formula	symmetry	method	remark	net moment [μB per atom]
HgRb₄Cl₆	Im3̄m	r2SCAN+rVV10	-	0.00
Th₃BC	C2/m	r2SCAN meta-GGA	-	0.00
CdZnCr4S8	F-43m	r2SCAN meta-GGA	-	0.86
Ti2VC2	Cm	r2SCAN meta-GGA	-	0.00
Re₂La₃N₇	I4/mmm	r2SCAN meta-GGA	-	0.15
OsTl₂Br₆	I4/mmm	r2SCAN+rVV10	-	0.00
WPb₂BaO₆	R3	r2SCANh	-	0.00
PdPt₂Si	Pnma	DFT (PBE)	-	0.00
TcTa₃	Fm3̄m	r2SCAN+rVV10	-	0.00
NiAl2O4	Imma	r2SCAN meta-GGA	-	0.00
RhFeSr₂O₆	C2/m	r2SCAN+U	-	0.70
Sn3Se4	I-43d	DFT (PBE)	-	0.00
NaHF(BF4)	Pc	r2SCAN meta-GGA	-	0.00
TaAcRa₂O₆	C2/m	r2SCAN meta-GGA	-	0.00
Co₂LiO₄	P2/m	r2SCANh	-	0.00
Ba2VO4	I4/mmm	PBE+U	-	0.00
Os₄EuB₄	P4₂/n	DFT (PBE)	-	0.00
K2SnBr6	P21	r2SCAN+rVV10	-	0.00
BaLiCl₃	R3̄c	PBE0	-	0.00
PdGd₄O₇	C2/m	r2SCAN meta-GGA	-	0.00
Rh₄Sr₃As₄	R3	r2SCAN meta-GGA	-	0.00
NiMo₃C₄	Immm	r2SCAN meta-GGA	-	0.00
MgPuO₂(OH)₄·2H₂O	P1	r2SCAN+rVV10	the magnetic order is undecided	0.11
CrCl2	P21/c	r2SCAN+U	-	1.33
YPmO₃	Cm	r2SCAN meta-GGA	4f moments left out	0.00
CaCoN	P4/mmm	r2SCAN meta-GGA	-	0.00
Cs5Na4Ce3F18	P1	r2SCAN+U	the magnetic order is undecided	0.10
TlFe(SO4)2	R-3	r2SCAN meta-GGA	-	0.00
Co₂AsO₆	C2/m	r2SCAN meta-GGA	-	0.11
V₂H	Ibam	r2SCAN meta-GGA	-	0.00
CrCsBr₃	Cmcm	r2SCAN+rVV10	-	0.00
CsFeGeO4	P63	r2SCAN meta-GGA	-	0.00